Si (Fd-3m), Pb substituting for Si at the 90° Shockley partial, Burgers vector 1/6⟨112⟩, line along ⟨110⟩, glide plane (111), core structure: glide set, with the double-period reconstruction, one defect per 15.4 Å of line; DFT (r2SCAN); dNN(Pb) at the dislocation core, q = 0: 2.61 Å; Loewdin partial charge of the lead atom at the dislocation core, for overall defect charge 0: 0.08 e; distance from the dislocation core center to the most stable site, q = 0: 4.1 Å; Voronoi excess volume, before segregation, of its most favourable core site at charge 0: 6.6 %